Computed values

At the PW91 level, neutral Va_Si (next to 3 Mo, 1 Ru and 4 Si) in RuMo3Si8 (Cmmm, orthorhombic) (pure-element reservoirs, 24-atom supercell) (remark: doubtful: it includes the strain energy of another functional's geometry) shows a formation enthalpy of 1.21 eV.
At the GGA-PBEsol level, neutral Va_Zn in ordered Mg0.6Zn0.4O (I4/mmm, tetragonal) (pure-element reservoirs, 50-atom supercell) shows a formation enthalpy of 4.22 eV.
At the GGA-PBE level, neutral P_i in ordered AlP0.75As0.25 (Pm, monoclinic) (pure-element reservoirs, 32-atom supercell) (remark: doubtful: it includes the strain energy of another functional's geometry) shows a formation enthalpy of 3.27 eV.
At the PBE+D3(BJ) level, neutral Li_i in Sr2MgH6 (P-3m1, trigonal) (pure-element reservoirs, 27-atom supercell) (remark: doubtful: it includes the strain energy of another functional's geometry) shows a formation enthalpy of 0.74 eV.